Computed values

According to LDA, substitutional Te on the Se site (site 1 of 3) in Cd$_{2}$Hg$_{2}$SSe$_{3}$ (Pm) (1 in 12) (remark: doubtful: it includes the strain energy of another functional's geometry) has a substitution energy of 0.4 eV.